TaWMo2N4 in C2, neutral W-on-Mo antisite (site 2 of 2), 24-atom cell, from the pure elements by r2SCAN => E_f 0.46 eV
Cs2Mn3Te4 in Ibam, neutral Mn vacancy (site 2 of 2), 36-atom cell, from the pure elements by PET-OMat-S (machine-learned potential) (remark: not the ground state) => E_f 0.39 eV
SrMgGe in Pnma, #62, (100) surface plane, 7.8 Å thin film by PBEsol => valence band maximum below the vacuum level 2.78 eV
SrNiS2O in Cmcm, #63 by PET-MAD-S 1.6 (machine-learned potential) => average volume per atom 17.2 Å³ per atom
Al3Ga3P5As in P1 by rVV10 (remark: doubtful: it includes the strain energy of another functional's geometry) => energy relative to the composition-weighted average of Ga6P5As and Al6P5As in their C2 forms 2.680 meV/atom
Fe5Co5PtNi in Imm2, neutral Co vacancy (site 2 of 5), 24-atom cell, from the pure elements by PET-OMat-S (machine-learned potential) => E_f 1.34 eV
MgZrN2 in I41/amd, #141 by r2SCAN => average volume per atom 11.4 Å³ per atom
Cd3STe2 in P3m1, (11-20) surface, 11.1 Å film by r2SCAN => electron affinity χ 4.01 eV
RaCoN3 in C2/m by HISS => theoretical minimum direct energy gap 0.991 eV
ScTiPd6 in P4/mmm by PBEsol (remark: doubtful) => density of states within about 0.4 eV of the Fermi energy 0.582 states/eV per atom
ZrTi2Te6 in P-31m, #162, In(Ti) center, 1 out of 6 by rev-vdW-DF2 => ΔE_sub 2.28 eV
V2Pt3Se5Te5 in Cm, #8, isolated sheet, 2-layer by r2SCAN+rVV10 => net magnetization 0.14 Bohr magnetons per atom